Calculated properties

r2SCAN+rVV10 run on OH-terminated amorphous SiO₂ (4.1 OH nm⁻²), band of the antisymmetric C-H stretch of CH3 bonded to N (the lower in wavenumber of 2 such; one mode per cell) at the reacting site after the step O-H* + SiMe2(NMe2)2 → O-SiMe(NMe2)2* + CH4, A_cell = 1.5 nm² (remark: one small patch, and a learned potential made the glass; the product may have lower forms) finished: ⟨d⟩ of the stretching bonds = 1.096 Å, Cartesian force constant of the bonded pair projected onto the bond axis = 29.0 eV/Å²
rev-vdW-DF2 run on (001) face of silicon (2×1 structure, rest of the surface covered with H), band of the Si-Si stretch of SiH3 bonded to Si (mixed with the motion of the slab's own bonds; 2 modes per cell) at the reacting site after the step Si2H6(g) → SiH3* + SiH3* (at the two atoms of one dimer (bare Si and bare Si)), A_cell = 2.4 nm² (remark: the product may have lower forms) finished: ⟨d⟩ of the stretching bonds = 2.346 Å